## non-crystalline Ru45W30N25, melt-quench model
DFT (PBEsol) results
remark: a learned potential made the glass
typical distance from N to the nearest N: 2.65 Å
typical distance from N to the nearest W: 2.01 Å
typical distance from N to the nearest Ru: 2.04 Å
typical distance from W to the nearest W: 2.82 Å
typical distance from W to the nearest Ru: 2.56 Å
typical distance from Ru to the nearest Ru: 2.57 Å